According to r2SCAN+rVV10, polar orthorhombic (Pca21) ZrO$_{2}$ with Sr on 3.12% of the cation sites and Mo on 3.12% of the cation sites (fully relaxed, single Zr$_{30}$SrMoO$_{64}$ SQS) has an effective coordination number of oxygen of 3.3 and an average first-shell bond length of O of 2.134 Å.
According to B3LYP-D4/C-PCM, the 1st TS of Ge-Si scission in SiGe wet etching (etchant HF, water solvent, cluster model Ge(SiH$_{3}$)$_{2}$F-SiH$_{3}$) (3 further explicit waters, etchant at 1 mol/L, associative path; at this point: Ge-F forms and H transfer) has a germanium–silicon separation along the bond to the leaving group of 2.395 Å, a magnitude of the imaginary vibrational frequency of 421 cm⁻¹, a forming Ge–F bond distance of 2.400 Å and an attack angle relative to the bond to the leaving group of 82 °.
According to r²SCAN, vacancy-compensated Ca-doped Pca2₁ HfO$_{2}$, Ca on 3.12% of cation sites and vacancies on 1.56% of O sites (coherent with the (001) plane of the polar phase at +3% biaxial strain, in its own most stable orientation, one SQS supercell (Hf$_{31}$CaO$_{63}$)) (remark: not checked against measurements) has a smallest of the three pseudocubic lattice parameters of 4.962 Å, a second-longest pseudocubic lattice parameter of 5.185 Å and a longest pseudocubic lattice constant of 5.409 Å.
At the r2SCAN+rVV10 level, fluorinated α-Al$_{2}$O$_{3}$(0001) (15.3 bridging F/nm²) after adsorption of 4.4 HF/nm² (A = 1.37 nm² per surface cell) (remark: a rebuilt layer, which a real surface needn't reach; from a provisional projection) shows a mean ICOHP per H-O bond, added H with 1 O neighbors of -8.41 eV and an average H–O ICOBI of added H atoms coordinated to 1 O of 0.65.
At the rev-vdW-DF2 on r2SCAN+rVV10 geometries level, the reaction Ca-O + H2O → Ca-OH + H-O of one molecule with one Ca-O bond in amorphous-phase CaMgSi$_{2}$O$_{6}$ (minimum over the sampled bonds of this type) (remark: the same calculation in r2SCAN+rVV10 missed its lab check on reaction energies; a learned potential made the glass; the search is unsure in glasses with a metal) shows an energy of reaction from the separated gas molecule and glass, negative when energetically favored of -0.92 eV.
At the r²SCAN level, Al/Mo-terminated A15 Mo3Al(100) with a flat, clean surface ((1×1) surface cell) (remark: not checked against measurements) shows a fraction of electrons reflected into a different band of 0.31.
At the r2SCAN with semicore states level, an O atom (bonded to 4 In at 2.12 to 2.20 Å) in In$_{2}$O$_{3}$ with an amorphous structure (undefected host, quenched structure no. 4) (remark: such values missed their lab check; a learned potential made the glass; the sign means little, as η is near 1) shows a ¹⁷O NMR quadrupolar coupling parameter C_Q of -1.71 MHz.
According to r2SCAN+rVV10 with PBEsol's Born charges and ε∞, rutile TiO2 with 2 Al for Ti and 1 O vacancy in 16 formula units (lowest arrangement found, (110) film at -1% biaxial strain, space group Fmm2, the ideal rutile cell's axes a ≤ b, single domain at 0 K and fixed strain) (remark: this method missed its lab check; the rutile cell can't hold a distortion that may lower it; functionals disagree on how polar it is; for one orientation of the dopants; the cell is polar, so this may be a frozen ferroelectric's response; undoped rutile TiO2 comes out much too soft) has an average static permittivity ⟨ε$_{s}$⟩ of 114, a static dielectric constant ε$_{s}$ normal to the film plane of 105, an ε$_{a}$(0) of 74.2, a static κ along the b axis of 74.2 and a static k value in the c direction of 192.
According to ωB97M-V/SMD//B3LYP-D4, the aqueous cleavage of the Sn-O bond of Sn(OH)3-OIn(OH)2(H2O) (a cluster model of an oxide of In, Ga, Zn or Sn, such as IGZO or ITO) by F⁻ (microsolvated by 3 extra waters, 1 mol/L etchant, metal binds the entering ligand first) (remark: this method missed its lab check; the metal has fewer neighbors than in many solids, so may react far more easily than its film; the metal may hold too few waters; ωB97M-V's barriers on metals are below measured ones; forms with a further bridge, which can be much lower, were left out) has a gas-phase electronic component of the free-energy barrier at 25 °C of 78.1 kJ/mol, an implicit-solvent correction to the activation free energy at 25 °C of -34.4 kJ/mol, a ZPE part of the Gibbs barrier (25 °C) of -2.2 kJ/mol, a thermal enthalpy contribution to ΔG‡ at 25 °C of -0.2 kJ/mol and an entropic contribution (−TΔS‡) to the Gibbs free energy of activation at 25 °C of -0.3 kJ/mol.
According to PBEsol, ZrO$_{2}$ + 3.12 at.% Lu + 3.12 at.% Ta (cation basis), orthorhombic Pbca, antipolar (fully relaxed, single Zr$_{30}$LuTaO$_{64}$ SQS) (remark: not checked against measurements) has a relative energy with respect to the ferroelectric Pca2_1 phase of -11.8 meV per formula unit.
According to ωB97X-D3(BJ), the reactant complex of the gas-phase abstraction TaBr5 + SiH3 → TaBr4 + SiH3Br (doublet) has a ΔS(298 K, 1 bar) relative to separated reactants of -140.7 J/(mol K), a length of the additional Ta-Si bond between the two reactants of 3.37 Å, a Mayer bond index of the additional Ta–Si bond joining the two reactants of 0.19, a length of the additional Ta-H bond between the two reactants of 2.14 Å, a Mayer bond index of the additional Ta–H bond joining the two reactants of 0.22 and a Hirshfeld charge of the first reactant fragment of -0.07 e.
According to ωB97M-V//r2SCAN+rVV10, the reaction [CH3O3S]* + Hf(NMe2)4 → NMe2* + [CH3O3S]Hf(NMe2)3 (Hf(NMe2)4 = tetrakis(dimethylamido)hafnium) at a full inhibitor layer of methanesulfonic acid (bound by MeSO3H + OH* → CH3SO3* + H2O; 3.4 per nm²) on amorphous SiO$_{2}$ film surface with an areal OH density of 4.1/nm² (slab cell with a surface area of 1.45 nm²) (remark: not checked against measurements; one patch of a glass that a learned potential made; the separated products may be too high; the slab has a lower form) has a net reaction energy with reactants and products at infinite separation of -0.72 eV.
At the transition-state theory with Eckart tunneling on ωB97M-V//ωB97X-D3(BJ) level, the gas-phase ligand exchange BCl3 + SiH(CH3)3 → BHCl2 + SiCl(CH3)3 (remark: not checked against measurements) shows a log10 of the bimolecular rate constant in cm³/(molecule·s) at 100 °C (high-pressure limit) of -22.7, a log10 of the bimolecular rate constant in cm³/(molecule·s) at 200 °C (high-pressure limit) of -20.9, a log10 of the bimolecular rate constant in cm³/(molecule·s) at 300 °C (high-pressure limit) of -19.7 and a log10 of the bimolecular rate constant in cm³/(molecule·s) at 400 °C (high-pressure limit) of -18.8.
At the ωB97X-D3(BJ) level, gaseous RuOBr⁺ (singlet, cation of: bromooxoruthenium) (remark: a ground state's spin is unsure) shows a harmonic vibrational frequency of mode 1 of 3 (ascending order) of 132 cm⁻¹, a harmonic vibrational frequency of mode 2 of 3 (ascending order) of 355 cm⁻¹ and a harmonic vibrational frequency of mode 3 of 3 (ascending order) of 1207 cm⁻¹.
At the transition-state theory on optB88-vdW//r2SCAN+rVV10 level, tetrakis(dimethylamido)hafnium adsorbed on a full inhibitor layer of aniline (bound by aniline + OH* → C6H6N* + H2O; 4.2 per nm²), less one molecule per cell, on Cu$_{2}$O(100) with bridging OH at an areal density of 5.6/nm², standing in for copper's native oxide (cell footprint 1.43 nm², gas pressure set to 10 Pa) (remark: not checked against measurements; with estimated vibrations) shows a log10 of the fractional coverage of physisorbed or chemisorbed intact molecules in equilibrium with the gas at 250 °C, not counting reactions of -4.8.
At the ωB97M-V/C-PCM//B3LYP-D4 level, the aqueous cleavage of the Si-O bond of Si(OSiH3)(CH3)2-OSiH3 (a cluster model of a low-k organosilicate) by F⁻ (3 further explicit waters, etchant at 1 mol/L, direct path with no adduct) (remark: this method missed its lab check) shows a complexation free energy at 25 °C (reactant complex minus separated reactants) of 46.2 kJ/mol, an activation free energy with respect to the isolated reactants at 25 °C (Si–F formation with Si–O scission) of 131.3 kJ/mol and a ΔG of the product complex vs. separated reactants (25 °C) of 64.6 kJ/mol.
According to PBEsol on r2SCAN+rVV10 geometries, Y substituting for Hf paired with an O vacancy at the 180° domain wall on (100) in polar orthorhombic (Pca2₁) HfO$_{2}$ (for a complex in the +1 charge state at (0.5, 0, 0.5) and (0.25, -0.25, 0.75) of the nonpolar parent cell, one per 51 Å² of wall, 3-fold oxygen site, tetragonal distortion unreversed, polar layers in registry) (remark: not checked against measurements; the wall slides freely from some places; the fixed cell favours places midway through a step; uncorrected for its images' field, which can attract the wall) has a defect binding energy at the domain wall, where positive values favor binding of 0.485 eV.
According to optB88-vdW//rev-vdW-DF2, AlHF$_{2}$ on the (111) surface of rhodium (remark: the same calculation in rev-vdW-DF2 missed its lab check; a bond is so stretched that an adsorbate may be little more than its pieces) has an adsorption energy E$_{ads}$ (negative = bound) of -2.30 eV and an E$_{form}$ (ref. Al(s), HF(g), H$_{2}$(g)) of -4.79 eV.
According to RPBE//rev-vdW-DF2, the reaction Mo(N(CH3)2)4* + H* → Mo(N(CH3)2)3* + HN(CH3)2* on Mo(110) precovered with 4.6 H per nm² (lateral cell area: 1.75 nm²) (remark: the clean surface's cell may differ in width) has a transition-state destabilisation relative to the clean surface, both energies referenced to the gas (positive = less stable) of 0.06 eV.
According to HSE06, a chromium substitutional on lithium in trigonal LN (remark: this method missed its lab check on levels) has a PL FWHM (300 K, electron capture, initial charge +3) of 0.74 eV.
According to r2SCAN+rVV10 on rescaled r2SCAN geometries, O bound to the Si vacancy in RhSi (rhodium silicide) [Pnma, #62] (O coordination: 2 Si + 1 Rh) (remark: not checked against measurements) has a binding energy E$_{b}$ between the vacancy and the O interstitial (zero-point vibrations omitted, positive if binding is favourable) of 1.83 eV and a vacancy trap binding energy for the oxygen interstitial (attraction positive, r2SCAN ZPVE included) of 1.84 eV.
According to PBEsol ΔSCF on r2SCAN geometries, interstitial fluorine adjacent to substitutional selenium in diamond cubic silicon [Fd-3m, #227] (charge +1, atom: Si with 3 Si at 2.35 to 2.36 Å and 1 Se at 2.41 Å, 2.4 Å from the defect) (remark: such values missed their lab check; one k-point can split like atoms by about 0.3 eV; the frozen core may make Si's shifts 10 to 20% too large) has a Si 2p BE shift vs. pristine crystal of 0.77 eV.
According to HISS, a silicon substitutional on gallium adjacent to a cadmium substitutional on gallium in hexagonal gallium(III) nitride (overall spin moment 1 μB when the defect charge is +1, 0 μB when it is 0) (remark: such values missed their lab check) has an E$_{em}$ for electron capture at q = +1 (vertical, if radiative) of 2.99 eV and a vertical photoionization energy for hole emission from charge state +1 of 1.07 eV.
At the B2GP-PLYP-D3(BJ)//ωB97X-D3(BJ) level, the reaction TaF$_{5}$(NH$_{3}$)(g) + e⁻ → TaF$_{5}$⁻(g) + NH$_{3}$(g) (remark: not checked against measurements) shows a 0 K thermochemical threshold energy of 0.25 eV.
At the r2SCAN+rVV10 level, antipolar orthorhombic (Pbca) HfO2 with Be on 6.25% of the cation sites and compensating vacancies on 3.12% of the O sites (stress-free, one quasi-random Hf30Be2O62 cell) shows a mean Be charge state from Bader partitioning, positive for electron loss of 1.76 e, a mean Hf charge state from Bader partitioning, positive for electron loss of 2.73 e and a mean O charge state from Bader partitioning, positive for electron loss of -1.38 e.
At the r2SCAN+rVV10 level, a surface Ru atom (bonded to 9 Ru, and to Cl of the adsorbate; 1.2 Å below the adsorbate-free surface's top heavy atom; one of 4 alike) beside reacted SnCl4 (split into Cl3Sn (on O and Ru) and Cl (on Ru)) on Ru(0001), with a quarter layer of O in hcp hollows (2×2) (coverage 0.99 per nm²) (remark: other products may be lower) shows a min. Ru-Ru bond distance of 2.58 Å, a maximum bond distance r$_{max}$(Ru–Ru) of 2.73 Å and a surface–adsorbate Ru–Cl bond length of 2.46 Å.
At the detailed balance with unit sticking on r2SCAN+rVV10//rev-vdW-DF2 level, Cu(dmap)2 adsorbed on Al-terminated θ-CuAl2(001) (dmap: 1-dimethylamino-2-propoxide) (remark: the same calculation in rev-vdW-DF2 missed its lab check on binding energies) shows a common logarithm of the desorption rate coefficient k$_{des}$ in s⁻¹ at 200 °C of -29.1, a common logarithm of the desorption rate coefficient k$_{des}$ in s⁻¹ at 300 °C of -20.7 and a common logarithm of the desorption rate coefficient k$_{des}$ in s⁻¹ at 400 °C of -14.9.
According to rev-vdW-DF2, a parallel bilayer of WSe2 midway between AbA BcB and AbA CaC stacking (sites lettered from the bottom, anions in capitals, doped by two symmetric gates, carriers at 300 K, atoms held fixed) (remark: not checked against measurements) has an electronic free energy measured from the AbA BcB registry at a p-type carrier density of 3×10¹³ cm⁻² of 17.21 meV per unit cell, an electronic free energy measured from the AbA BcB registry at a p-type carrier density of 1×10¹³ cm⁻² of 16.77 meV per unit cell, an electronic free energy measured from the AbA BcB registry at a p-type carrier density of 0.3×10¹³ cm⁻² of 16.52 meV per unit cell, an electronic free energy relative to AbA BcB stacking with no carriers of 16.40 meV per unit cell, an electronic free energy vs. AbA BcB stacking at 0.3×10¹³ e⁻/cm² of 16.41 meV per unit cell and an electronic free energy vs. AbA BcB stacking at 1×10¹³ e⁻/cm² of 16.40 meV per unit cell.
At the RPBE ΔSCF on r2SCAN+rVV10 geometries level, a Si atom (bonded to N and 3 C) of intact adsorbed SiMe3(NMe2) on clean C54 TiSi$_{2}$(001) surface (θ = 0.64 nm⁻²) (remark: its lab check passed, but had no case like this; the thin slab distorts; the surface is metastable, as it has a lower form; a bond of the surface opens; the hole is probably overscreened in this small cell) shows a Si 2p3/2 core-level binding energy (CLBE, Fermi-level reference, aligned to one measured peak) of 101.67 eV and a ΔE$_{B}$(Si 2p3/2) relative to the substrate line of 2.59 eV.
According to r2SCAN+rVV10, the etch step *AlBr + *Br → AlBr2(g) (the Al is an adatom, and takes Br from the terrace) on Br-covered NiAl(110) (4.3 Br/nm² on the terrace) (A = 0.92 nm² per surface cell) has a Bader charge of the reacting Ni at the TS of -1.60 e, a Bader charge of the reacting Al at the TS of 1.83 e and a Bader charge of the reacting Br at the TS of -0.70 e.
At the PBE0-D3(BJ)//ωB97X-D3(BJ) level, the gas-phase dissociative electron attachment e⁻ + SiCl(OH) → SiCl⁻ + OH (remark: not checked against measurements) shows a 0 K thermochemical threshold energy of 3.82 eV.
At the optB86b-vdW on r2SCAN geometries level, tantalum diffusion via vacancies in TaSi$_{2}$ (tantalum disilicide) [P6$_{2}$22, #180] (self-diffusion, μ limits set by elemental reference phases or by vacancy formation energy reaching zero, no competing compounds included) (remark: the same calculation in r2SCAN missed its lab check; diffusion in real samples may be far faster) shows an E$_{a}$ for diffusion, equilibrium c$_{v}$, Ta-rich of 8.47 eV and an E$_{a}$ for diffusion, equilibrium c$_{v}$, Si-rich of 7.11 eV.